At the rev-vdW-DF2//r2SCAN+rVV10 level, the reaction F* + MoCl5 → Cl* + MoFCl4 on amorphous Si3N4 slab terminated by F (4.3 per nm²) and NH (4.3 per nm²) (1.16 nm² surface unit cell) (remark: r2SCAN+rVV10 missed its lab check on barriers; a lower path may exist; its edge-sharing tetrahedra may be unusually reactive; one patch of a glass that a learned potential made; the slab has a lower form) shows an activation barrier from the adsorbed state of 1.39 eV and a transition-state level, with the zero of energy at the separated reactants of 0.57 eV. At the r2SCAN+rVV10 level, the reaction O-H* + Ru(EtCp)2 → O-Ru(EtCp)* + EtCpH (Ru(EtCp)2 = bis(ethylcyclopentadienyl)ruthenium) on SiOCH model surface of methylated a-SiO2 (2.8 Si-CH3/nm², 1.4 OH/nm²) (1.45 nm² surface unit cell) (remark: this method missed its lab check on barriers; a higher saddle may lie on the way; one patch of a glass that a learned potential made; the slab may have a lower form) shows an activation barrier from the adsorbed state of 2.02 eV and a transition-state level, with the zero of energy at the separated reactants of 1.18 eV. According to r2SCAN+rVV10, the reaction BuSH → SH* + C4H9* (BuSH = butanethiol) on H-covered Ru(0001) (1 ML, fcc sites) (1.01 nm² surface unit cell) (remark: this method missed its lab check on barriers) has an activation barrier from the adsorbed state of 1.52 eV and a transition-state level, with the zero of energy at the separated reactants of 0.87 eV. At the RPBE//r2SCAN+rVV10 level, the etch step (*Si)SiF3 + *Si-F → *Si + *Si + SiF4(g) (SiF4 leaving, with a neighbour's F; once the site has reacted with 2 F2) on Si(111) with one F on each top Si atom (surface unit cell of 1.15 nm²) (remark: r2SCAN+rVV10 missed its lab check on barriers; an adsorbed atom starts beneath the surface) shows an activation energy of 0.90 eV and an Ea,rev (from the adsorbed products) of 2.03 eV. At the r2SCAN+rVV10 level, the reaction toluidine → C7H8N* + H* (by C-H scission; toluidine = p-toluidine) on W(110) (clean surface) (1.13 nm² surface unit cell) (remark: this method missed its lab check on barriers) shows an activation barrier from the adsorbed state of 0.58 eV and a transition-state level, with the zero of energy at the separated reactants of -3.21 eV. According to HSE06-D3(BJ)//r2SCAN+rVV10, the reaction SiH3CH3(g) → SiH2CH3* + H* (dissociative adsorption) at the two atoms of one dimer (bare Ge and bare Ge) on adsorbate-free Si0.5Ge0.5(001)-(2×1) with its in-plane lattice constrained to that of Si (−2.0%) (surface cell area 2.36 nm²) (remark: r2SCAN+rVV10 missed its lab check on barriers; one random arrangement of the alloy) has an activation energy from the adsorbed state of 0.68 eV, a ΔE‡ measured from the infinitely separated reactants of 0.04 eV, an Ea,rev of 1.74 eV and an overall barrier height, largest energy difference between any state and a later, higher one of 0.68 eV. According to r2SCAN+rVV10, the reaction [C6H13S]* + Ru(tmm)(CO)3 → [C6H13S]Ru(tmm)(CO)2* + CO (Ru(tmm)(CO)3 = tricarbonyl(trimethylenemethane)ruthenium) at a full inhibitor layer of hexanethiol (bound by HexSH → C6H13S* + ½ H2; 5.6 per nm²), less one molecule per cell, on clean TiN(100) (1.78 nm² surface unit cell) (remark: not checked against measurements; a higher saddle may lie on the way; an unconfirmed saddle; its electronic state is in doubt; other bonds change too) has an activation barrier from the adsorbed state of 2.97 eV. At the rev-vdW-DF2//r2SCAN+rVV10 level, the reaction pyrrole → NC4H4* + H* (by N-H scission) on amorphous HfO2 with 6.7×10¹⁴ OH/cm² (1.19 nm² surface unit cell) (remark: r2SCAN+rVV10 missed its lab check on barriers; a higher saddle may lie on the way; an approximate top, which may be no true saddle; one patch of a glass that a learned potential made) shows an activation barrier from the adsorbed state of 0.53 eV and a transition-state level, with the zero of energy at the separated reactants of -0.17 eV. According to rev-vdW-DF2 on r2SCAN+rVV10 geometries, the reaction Al-O + HF → Al-F + H-O of one molecule with one Al-O bond in a-Al2O3 (via the lowest-energy TS located among the bonds studied) (remark: barely checked against measurements; a learned potential made the glass; probably about 0.2 eV too low, to judge by coupled cluster on molecules; the search is unsure in glasses with a metal; the molecule may have easier ways to react; includes the molecule's move from another atom, where it may react more easily) has an ETS − E(lowest state of the molecule beside the bond) of 0.07 eV. At the HSE06-D3(BJ)//r2SCAN+rVV10 with a CCSD(T) cluster correction level, the reaction SiH3(g) + Cl* → SiH3Cl(g) (abstraction by a radical) at a surface Ge atom on Cl-terminated Ge(111) (surface cell area 1.25 nm²) (remark: r2SCAN+rVV10 missed its lab check on barriers) shows an activation energy from the adsorbed state of 0.24 eV and a ΔE‡ measured from the infinitely separated reactants of 0.06 eV. At the rev-vdW-DF2//r2SCAN+rVV10 level, the etch step *MoOCl + *Cl → MoOCl2(g) (the Mo is an adatom, and takes Cl from the terrace) on Cl-covered Mo(110) (5.4 Cl atoms per nm² on the terrace) (surface unit cell of 1.12 nm²) (remark: not checked against measurements) shows an activation energy of 0.25 eV and an Ea,rev (from the adsorbed products) of 0.10 eV. According to RPBE//r2SCAN+rVV10, the reaction C (second layer) + Si (top layer) → C (top layer) + Si (second layer) (direct exchange between the top two layers; the two bonded atoms swap places directly, with no adatom or vacancy to help) on biaxially strained (−3.0%) clean Si(001)-(2×1) (surface cell area 2.22 nm²) (remark: not checked against measurements; a bare dimer is flat rather than buckled in some state) has an activation energy of 2.74 eV and an Ea,rev of 2.75 eV.